DFT results

* Lu2MoO6 (C2/c): Boltzmann equation in r2SCAN wave-like tunneling fraction of the lattice thermal conductivity at 300 K from the Boltzmann transport equation with r2SCAN 21.24 %, κL anisotropy (max/min) at 300 K from the r²SCAN phonon BTE 1.48, minimum principal component of κph(300 K) from the BTE at the r²SCAN level 2.22 W/mK, mean fractional phonon linewidth at T = 300 K from r²SCAN Boltzmann transport calculations 2.58 %, lattice thermal conductivity (κxx + κyy + κzz)/3 at 300 K in r2SCAN 2.64 W/mK
* rhombohedral tetraaluminium tricarbide: Boltzmann equation in r2SCAN wave-like tunneling fraction of the lattice thermal conductivity at 300 K from the Boltzmann transport equation with r2SCAN 1.19 %, κL anisotropy (max/min) at 300 K from the r²SCAN phonon BTE 1.01, minimum principal component of κph(300 K) from the BTE at the r²SCAN level 28.29 W/mK, mean fractional phonon linewidth at T = 300 K from r²SCAN Boltzmann transport calculations 1.21 %, mean κ_lat at T = 300 K obtained by solving the phonon Boltzmann equation with r2SCAN force constants 28.45 W/mK, r2SCAN orientationally averaged lattice thermal conductivity κ_lat for 50 nm grains at 300 K 13.6 W/mK
* palladium(II) sulfite (PdSO3) (P2_1/m): Boltzmann equation in r2SCAN+rVV10 wave-like tunneling fraction of the lattice thermal conductivity at 300 K from the Boltzmann transport equation with r2SCAN 4.24 %, lattice thermal conductivity anisotropy κ_max/κ_min at 300 K (dispersion-corrected r2SCAN) 8.42, minimum principal component of κph(300 K) from the BTE at the r²SCAN level 1.26 W/mK, r2SCAN+vdW average phonon linewidth-to-frequency ratio at 300 K 2.6 %, mean κ_lat at T = 300 K obtained by solving the phonon Boltzmann equation with r2SCAN force constants 6.05 W/mK
* FeLa3O6 (Cmc2_1): Boltzmann equation in r2SCAN wave-like tunneling fraction of the lattice thermal conductivity at 300 K from the Boltzmann transport equation with r2SCAN 11.91 %, mean fractional phonon linewidth at T = 300 K from r²SCAN Boltzmann transport calculations 2.58 %
* GeK2P2 (Ibam): Boltzmann equation in r2SCAN+rVV10 wave-like tunneling fraction of the lattice thermal conductivity at 300 K from the Boltzmann transport equation with r2SCAN 7.45 %, κL anisotropy (max/min) at 300 K from the r²SCAN phonon BTE 2.54, minimum principal component of κph(300 K) from the BTE at the r²SCAN level 1.29 W/mK, mean fractional phonon linewidth at T = 300 K from r²SCAN Boltzmann transport calculations 2.58 %, mean κ_lat at T = 300 K obtained by solving the phonon Boltzmann equation with r2SCAN force constants 2.03 W/mK
* SSeSi (P2_1/c): Boltzmann equation in r2SCAN+D4 wave-like tunneling fraction of the lattice thermal conductivity at 300 K from the Boltzmann transport equation with r2SCAN 2.00 %, mean κ_lat at T = 300 K obtained by solving the phonon Boltzmann equation with r2SCAN force constants 3.23 W/mK, r2SCAN+vdW average phonon linewidth-to-frequency ratio at 300 K 1.0 %, minimum principal component of κph(300 K) from the BTE at the r²SCAN level 0.76 W/mK, lattice thermal conductivity anisotropy κ_max/κ_min at 300 K (dispersion-corrected r2SCAN) 7.9
* BeZnSn2As4 (I-4): Boltzmann equation in r2SCAN wave-like tunneling fraction of the lattice thermal conductivity at 300 K from the Boltzmann transport equation with r2SCAN 0.26 %, κL anisotropy (max/min) at 300 K from the r²SCAN phonon BTE 1.16, minimum principal component of κph(300 K) from the BTE at the r²SCAN level 16.66 W/mK, mean fractional phonon linewidth at T = 300 K from r²SCAN Boltzmann transport calculations 0.44 %, mean κ_lat at T = 300 K obtained by solving the phonon Boltzmann equation with r2SCAN force constants 18.40 W/mK
* AsGa2Sb (I-42d): Boltzmann equation in r2SCAN+rVV10 wave-like tunneling fraction of the lattice thermal conductivity at 300 K from the Boltzmann transport equation with r2SCAN 1.00 %, κL anisotropy (max/min) at 300 K from the r²SCAN phonon BTE 1.14, minimum principal component of κph(300 K) from the BTE at the r²SCAN level 19.90 W/mK, mean fractional phonon linewidth at T = 300 K from r²SCAN Boltzmann transport calculations 0.50 %, average κ_lat (r2SCAN+vdW, 300 K) 21.7 W/mK
* zinc-blende BePo (F-43m): Boltzmann equation in r2SCAN wave-like tunneling fraction of the lattice thermal conductivity at 300 K from the Boltzmann transport equation with r2SCAN 0.26 %, κL anisotropy (max/min) at 300 K from the r²SCAN phonon BTE 1.00, minimum principal component of κph(300 K) from the BTE at the r²SCAN level 48.78 W/mK, mean fractional phonon linewidth at T = 300 K from r²SCAN Boltzmann transport calculations 0.62 %, lattice thermal conductivity (κxx + κyy + κzz)/3 at 300 K in r2SCAN 48.8 W/mK
* HgBe2Te3 (Cc): Boltzmann equation in r2SCAN wave-like tunneling fraction of the lattice thermal conductivity at 300 K from the Boltzmann transport equation with r2SCAN 3.54 %, κL anisotropy (max/min) at 300 K from the r²SCAN phonon BTE 1.12, minimum principal component of κph(300 K) from the BTE at the r²SCAN level 2.77 W/mK, mean fractional phonon linewidth at T = 300 K from r²SCAN Boltzmann transport calculations 1.37 %, mean κ_lat at T = 300 K obtained by solving the phonon Boltzmann equation with r2SCAN force constants 2.90 W/mK
* chalcopyrite magnesium germanium diphosphide: Boltzmann equation in r2SCAN wave-like tunneling fraction of the lattice thermal conductivity at 300 K from the Boltzmann transport equation with r2SCAN 0.93 %, κL anisotropy (max/min) at 300 K from the r²SCAN phonon BTE 1.15, minimum principal component of κph(300 K) from the BTE at the r²SCAN level 22.54 W/mK, mean fractional phonon linewidth at T = 300 K from r²SCAN Boltzmann transport calculations 0.67 %, lattice thermal conductivity (κxx + κyy + κzz)/3 at 300 K in r2SCAN 23.7 W/mK
* O6Sc2Se (P2_12_12_1): Boltzmann equation in r2SCAN wave-like tunneling fraction of the lattice thermal conductivity at 300 K from the Boltzmann transport equation with r2SCAN 13.57 %, κL anisotropy (max/min) at 300 K from the r²SCAN phonon BTE 1.26, minimum over directions of the r2SCAN lattice thermal conductivity (LTC) at 300 K 3.57 W/mK, mean fractional phonon linewidth at T = 300 K from r²SCAN Boltzmann transport calculations 1.86 %, mean κ_lat at T = 300 K obtained by solving the phonon Boltzmann equation with r2SCAN force constants 4.00 W/mK